First-principles data

Rb2ThF6 (P-62m); DFT-r2SCAN; powder d_eff 0.32 pm/V; maximum SHG coefficient d for parallel pump and harmonic polarizations 0.46 pm/V; Miller coefficient 0.150 pm/V